crystal; symmetry; functional; remark; result
LiAl(TeO3)2; P3m1, trigonal; GGA-PBEsol; -; ΔEf -1.73 eV/atom
Li5Cu2Ge2; P-3m1, trigonal; r2SCAN+rVV10; -; "smallest principal value of ħω_p 3.80 eV; fraction of incident solar radiation absorbed by a flat surface 41 %; plasmonic quality factor −ε1/ε2 at 633 nm 1.15; optical reflectance for 633 nm light 69 %"
WO3; P4/nmm; r2SCAN+rVV10; -; "frequency of the lowest Γ-point optical mode -165 cm^-1; highest phonon frequency at Γ with the non-analytical term correction 1063 cm^-1"
Ba2CaCl6; Immm, orthorhombic; HSE; -; theoretical VBM–CBM gap 6.54 eV
YAgS2; I41md, tetragonal; r2SCAN+rVV10; -; net spin moment 0.00 μB/atom
Hg2WTe2O8; P-1, triclinic; HSE; -; "theoretical direct gap Eg^dir 3.98 eV; calculated density 6.04 g cm⁻³"
Rb6Zn2O5; C2/m, monoclinic; r2SCAN+rVV10 with independent particles and HSE06's gap; -; "IPA optical dielectric constant 3.06; Vd 15.4; polarization anisotropy of the absorption onset 0.75 eV; theoretical maximum solar cell efficiency for a film 500 nm thick 4.1 %; α(589 nm) 0.00 per μm"
thallium niobate; C2/c, monoclinic; r²SCAN; -; me* 0.80 m_e
YI3; R-3; HSE; -; theoretical direct gap Eg^dir 3.99 eV
NaSmMnO4; I4mm; r²SCAN; -; "calculated density 6.02 g cm⁻³; energy above the convex hull of competing phases 10 meV per atom"
sodium tin bromide; Cm, monoclinic; r2SCAN+rVV10; -; ΔEf -1.18 eV/atom
ScSCl; Pmmn; HSE; -; theoretical VBM–CBM gap 3.05 eV
NaCaIBr2; P-1; r2SCAN+rVV10; -; ΔEf -1.95 eV/atom
Ag2BaSiTe4; I-42m, tetragonal; r2SCAN+rVV10; -; "calculated density 5.88 g cm⁻³; energy above the convex hull of competing phases 16 meV per atom; cohesive energy per atom 3.54 eV/atom"
Na4Ga3Ge3O12Cl; P-43n, cubic; r²SCAN; without LO-TO splitting; highest optical phonon frequency at Γ 877 cm^-1
NiSi3P4; P-43m, cubic; derived from perturbation theory for the dielectric response (r2SCAN); -; "greatest of the three principal refractive indices 4.11; mean Born effective charge Z* of nickel -3.60 e"